Computed values

Crystal; Space group; experimental value; Method; Result
rock-salt cesium hydride; -; refractive index 1.28 (at 589 nm); r²SCAN+rVV10 shifted to the HSE06 gap; "refractive index at long wavelengths 1.70; electronic permittivity 2.90; refractive index at 589 nm 1.76; Abbe number 14; onset of direct absorption at 1 per μm 3.22 eV; calculated onset above band gap 0.00 eV"
Ca2RhRuO6; P21/c; -; r²SCAN shifted to the HSE06 gap; "refractive index at long wavelengths 3.26; electronic permittivity 10.6; refractive index at 589 nm 3.26; birefringence at long wavelengths 0.123; birefringence at 589 nm 0.325; onset of direct absorption at 1 per μm 1.43 eV"
RbCr3O5; C2/m; -; r²SCAN+U shifted to the HSE06 gap; "refractive index at long wavelengths 2.06; electronic permittivity 4.23; refractive index at 589 nm 2.11; birefringence at long wavelengths 0.087; birefringence at 589 nm 0.096; Abbe number 30"
TlFe2PdCl8; C2/m, no. 12; -; r²SCAN+U+rVV10 shifted to the HSE06 gap; "refractive index at long wavelengths 2.16; electronic permittivity 4.68; birefringence at long wavelengths 0.335; birefringence at 589 nm 2.085; onset of direct absorption at 1 per μm 1.58 eV; calculated onset above band gap 0.02 eV"